According to HSE06+D3(BJ), La4Te3SeS2 (Pm) has a volume of 32.4 Å³/atom.